DFT results

Task: estimate the PBEsol on r2SCAN+rVV10 geometries result for the short-circuited TiN(111)/Pca2_1-Hf₀.₅Zr₀.₅O₂(001)/TiN(111) heterostructure with each electrode terminated by its N plane (8 cation planes thick, ordered alloy, rock-salt TiN strained to fit the film, abrupt single-domain model, polarization counted from cubic fluorite, with 1 O removed for each outermost cation at its top interface, polarized away from the top interface) (remark: not checked against measurements; an electrode reconstructed in the reference capacitor).
Answer: change in electron barrier height at the top interface relative to the stoichiometric interface -0.39 eV

Q: What does r2SCAN ΔSCF give for an In atom (neighbours O at 2.10, 2.11, 2.15, 2.27 and 2.41 Å; H at 1.90 Å; nearest metal In at 3.17 Å; 1.9 Å from the defect) at an O vacancy holding one H (charge -1; as H on metal; the missing O was bonded to 2 In and 2 Zn; nearest metals In at 2.2 Å, In at 2.3 Å, Zn at 2.4 Å, Ga at 2.9 Å and Zn at 3.0 Å) in amorphous indium gallium zinc oxide with an atomic ratio of In:Ga:Zn = 2:1:3 (remark: not checked against measurements; a learned potential made the glass; it may ionize in a larger cell; metals trap two of the electrons, and in HSE06 such forms are almost never as stable as charge +1; without the cell's charged background, about 0.2 eV higher per unit of positive charge)?
A: The In 3d XPS binding energy shift vs. the mean over In atoms in the defect-free film is -0.34 eV.

Q: What does LDA give for Y-doped layered hexagonal AlN (8.33% of cation sites, layers held flat) (epitaxial constraint: wurtzite-phase (0001), biaxial strain +1%, single quasirandom configuration, Al₄₄Y₄N₄₈) (remark: not checked against measurements)?
A: The a-axis lattice constant is 3.181 angstrom and the unit-cell parameter c is 4.402 angstrom.

Task: estimate the r²SCAN result for a copper interstitial in alpha-alumina [R3̄c] (spin-polarized, total moment 1 μB at charge state 0 and 0 μB at charge state -1, not the lowest-energy structure but a metastable one at charge state -1) (remark: one charge is never the lowest (negative U); such energies were too low in their lab check).
Answer: vertical excitation energy from the defect level to the CBM, initial charge state -1 2.76 eV and vertical optical emission energy, defect to valence band, charge -1 before capture 4.39 eV